According to r2SCAN+rVV10, a surface Ti atom (bonded to 7 Si, and to O of the adsorbate; level with the adsorbate-free surface's top heavy atom) beside intact adsorbed acetone on clean C54-TiSi2(001) (areal coverage of 0.64 per square nanometer) (remark: the thin slab distorts; the surface is metastable, as it has a lower form) has a shortest Ti–Si bond length of 2.56 Å, a max. Ti-Si bond distance of 2.95 Å and a surface–adsorbate Ti–O bond length of 2.22 Å.